Simulation summary

La2CoAg in P21/m | DFT (r2SCAN) | formation enthalpy -0.12 eV/atom
hexagonal ordered Nb3Ga0.5Al0.5 in P-6m2, hexagonal | DFT (r2SCAN) | formation enthalpy -0.11 eV/atom
rhombohedral CdGeO3 in R-3c, rhombohedral | DFT (r2SCAN) | formation enthalpy -1.59 eV/atom
monoclinic VMo2 in P21/m, monoclinic | RPA@r2SCAN | formation enthalpy -0.10 eV/atom
rhombohedral TiTaCr2C4 in R-3m, rhombohedral | DFT-PBEsol | formation enthalpy -0.32 eV/atom
Na2TeCl4Br2 in I4/mmm | DFT (r2SCAN) | formation enthalpy -1.15 eV/atom
Pb2Ti3O8 in C2/m | DFT-PBEsol | formation enthalpy -2.56 eV/atom
tetragonal TiFe3Cd2 in P4/mmm, tetragonal | DFT-PBEsol | formation enthalpy 0.13 eV/atom